First-principles data

When a lone Mo adatom on two epitaxial Cu monolayers strained to the in-plane lattice of the underlying Ru(0001) is calculated with GGA-PBEsol (remark: not checked against measurements; the adatom is metastable, as it's lower once it enters or rearranges the surface; functionals disagree on its spin; the added element's arrangement is assumed), the hopping barrier along the easiest diffusion direction is 0.258 eV and the surface exchange barrier is 0.246 eV.